With PBEsol on r²SCAN geometries, we obtain for interstitial O (1.3 Å outside the electrode's outer plane; nearest its centre are O at 0.0 Å, W at 2.0 Å and W at 2.1 Å) in a stack of amorphous HfO2 between W(110) electrodes with 6.2 more O per nm² (remark: atoms' shifts narrowly missed their lab check; one small model of the interface; the stack has a lower, rebuilt form; includes a wider rearrangement of the stack) a W 4f ΔBE due to the defect (initial state, single atom, r = 3.6 Å from the defect centre) of 0.05 eV, an initial-state Hf 4f core-level shift (CLS) in binding energy due to the defect for a single atom at 3.6 Å from its centre (lower in value of 2 inequivalent sites there) of 0.04 eV, an initial-state contribution to the defect-induced Hf 4f binding-energy shift ΔEB of an individual atom 3.6 Å from the defect center (algebraically higher of 2 distinct shifts at that distance) of 0.16 eV and an O 1s ΔBE due to the defect (initial state, single atom, r = 3.6 Å from the defect centre) of 0.05 eV.